Computed values

free-standing TiO2 in the rutile structure (P42/mnm, (110) slab, thickness = 6 cation layers), 2×1 cell, bare, 2 Lu on Ti sites and 1 O vacancy per 38 Å² cell, dopants in the outermost cation layer | r2SCAN+rVV10 (remark: not checked against measurements) | mean effective coordination number (ECoN) of Lu 6.2 | avg. bond length (Lu) 2.244 Å | average Bader charge on the lutetium atoms 2.15 e | shortest Lu–Lu distance 3.16 Å | min. V_O–Lu spacing 1.46 Å | mean change of the bond vectors well away from the dopants 0.03 Å